At the hybrid DFT (HSE06) level, an O atom (bonded to 2 Si at 1.61 Å with an angle of 140°; 3.6 Å from the defect's centre; 3.0 Å into the amorphous SiO2 from the interface) at a Si dangling bond (backed by three Si, a centre of the Pb family) with added SH (charge 0; 0.3 Å into the amorphous SiO2 from the interface) in a stack of SiO2/Si(001) stack (structure 3) (remark: one small model of the interface) shows an oxygen partial atomic charge (IAO scheme, ground state) of -0.92 e.

According to hybrid DFT (HSE06), an O atom (bonded to 3 Hf at 2.00 to 2.10 Å; 2.3 Å from the defect's centre; 3.2 Å into the amorphous HfO2 from the interface) at an O vacancy (charge +2; 5.5 Å into the amorphous HfO2 from the interface) in a stack of amorphous In3GaZn2O8 capped with amorphous HfO2 (remark: one small model of the interface; includes a wider rearrangement of the stack; atoms move off their sites) has an oxygen partial atomic charge (IAO scheme, ground state) of -0.74 e.

According to hybrid DFT (HSE06), an O atom (bonded to 2 Si at 1.61 to 1.68 Å with an angle of 140°; 3.3 Å from the defect's centre; 0.8 Å into the amorphous SiO2 from the interface) at a Si dangling bond (backed by three Si, a centre of the Pb family) (charge -1; 0.5 Å into the Si0.75Ge0.25 from the interface) in a stack of SiO2/Si0.75Ge0.25(110) strained to Si (remark: one small model of the interface) has an oxygen partial atomic charge (IAO scheme, ground state) of -0.91 e.

According to hybrid DFT (HSE06), an O atom (bonded to 1 H at 0.99 Å, 1 Ga at 1.91 Å and 1 Zn at 1.98 Å; bonded to the added H; 1.5 Å into the amorphous InGaZnO4 from the interface) at Fe on Ga's site with added H (charge +1; spin moment 5 μB; 1.6 Å into the amorphous InGaZnO4 from the interface) in a stack of amorphous Al2O3 on amorphous InGaZnO4 (remark: one small model of the interface) has an oxygen partial atomic charge (IAO scheme, ground state) of -0.85 e.

According to hybrid DFT (HSE06), an O atom (bonded to 3 Si at 1.75 to 1.85 Å; 4.2 Å from the defect's centre; 0.6 Å into the amorphous SiO2 from the interface) at an O vacancy (charge +2; 1.7 Å into the amorphous SiO2 from the interface) in a stack of SiO2 on 4H-SiC(11-20) (remark: one small model of the interface; a bond of the stack has broken) has an oxygen partial atomic charge (IAO scheme, ground state) of -0.82 e.

According to hybrid DFT (HSE06), an O atom (bonded to 1 N at 1.20 Å and 1 Zr at 2.35 Å with an angle of 135°; bonded to the added N; 0.6 Å into the amorphous SiO2 from the interface) at an O vacancy with added N (charge +5; 1.0 Å into the amorphous SiO2 from the interface) in a stack of orthorhombic Hf0.5Zr0.5O2(100) slab supported on non-crystalline SiO2 (remark: one small model of the interface; the alloy is an ordered stand-in; includes a wider rearrangement of the stack; atoms move off their sites; the passivant doesn't stay bonded at the defect) has an oxygen partial atomic charge (IAO scheme, ground state) of -0.31 e.